Calculated properties

A (100)-cut slab of LaIrSn3 (about 10 Å thick (on the ordered crystal's own axes), with Ge for the outermost Sn) was studied in HSE06, where its electron work function equals 4.00 eV.

Within mBEEF, the (100) surface of TiIrCoGe (I-4m2) (5.8 Å film) is found to have an electron work function of 4.37 eV.

Within PBEsol, monoclinic Ta4In(100) (#12) (6.8 Å film) (remark: doubtful: the cells may differ in a second way, such as a distortion that only some of them made, so their differences needn't come from the stated change) is found to have an electron work function of 3.91 eV.

tetragonal CrRu5Al4(110) (#123) (8.4 Å film) was studied in r2SCAN, where its electron work function equals 4.79 eV.

hexagonal NiSn(10-11) (#191) (11.4 Å film) was studied in HSE06, where its electron work function equals 4.57 eV.

Within r2SCAN, cubic TiRh3(111) (#221) (6.6 Å film) is found to have an electron work function of 4.86 eV.

Within PBEsol, hexagonal Mg2Ga(10-10) (#189) (20.1 Å film) is found to have an electron work function of 3.87 eV.

orthorhombic TiMo(100) (#59) (8.9 Å film) was studied in HSE06, where its electron work function equals 4.56 eV.

Within HSE06, orthorhombic PtNiCu3(010) (#44) (5.3 Å film) (remark: doubtful) is found to have an electron work function of 4.71 eV.

orthorhombic Sc4O(110) (#64) (5.6 Å film) was studied in PBEsol, where its electron work function equals 3.00 eV.

The (110) surface of Sc2AsSb (P4/mmm) (11.2 Å film) was studied in rMS-RPBEl, where its electron work function equals 4.18 eV.

tetragonal Hf3Te(110) (#82) (7.9 Å film) was studied in HSE06, where its electron work function equals 3.84 eV.